According to HSE06, O_i in low-density a-InGaZnO4 (ρ = 5.24 g/cm³) (peroxide when q = 0, with d(O–In) = 2.14, 2.15 Å for one O, d(O–Zn) = 2.04 Å and d(O–In) = 2.28 Å for the other, εF at the CBM, O-rich limit (½O2 reference)) (remark: a learned potential made the glass; not checked against measurements, and a related check on crystals missed; a single hole may be bound too weakly; one site in one model) has a formation energy at charge -1 of 0.25 eV.